Computed values

F adatom on freestanding monolayer 2H-WS2 under 4% biaxial tensile strain / HSE (remark: such sites, shapes and spins missed their lab check) / z(F) − z(outer atomic plane), charge state q = 0 1.66 Å / Bader charge of the F atom in charge state 0 -0.55 e / μ_spin, net, at charge -1 0.0 μ_B / nearest-neighbour F–S distance in charge state -1 2.47 Å / z(F) − z(outer atomic plane), charge state q = -1 1.62 Å / Bader charge of the F atom in charge state -1 -0.77 e